Simulation summary

Task: estimate the PBEsol (partly with r2SCAN force constants) + T-matrix and Boltzmann transport result for an oxygen-on-carbon substitution in 4H-SiC (4H polytype, off-center O on the hexagonal C site, neutral charge state, defect concentration 1×10²⁰ cm⁻³, directionally averaged) (remark: the same calculation in r2SCAN missed its lab check; from a small supercell, whose images affect the defect strongly).
Answer: lattice thermal conductivity at 300 K with a boundary scattering length of 20 nm 23.7 W/m·K, lattice thermal conductivity at 300 K with a boundary scattering length of 100 nm 47.2 W/m·K and lattice thermal conductivity at 300 K with a boundary scattering length of 1000 nm 77.7 W/m·K

Q: What does r2SCAN + T-matrix and Boltzmann transport give for an yttrium-on-boron substitution in c-BAs (charge q = 0, off-site relaxation of Y, quasi-interstitial beside the vacant site) (remark: this method missed its lab check; rough, as it's largely extrapolated to long waves)?
A: The lattice thermal conductivity at 300 K for a defect concentration of 1 × 10²¹ cm⁻³ is 31.3 W/m·K.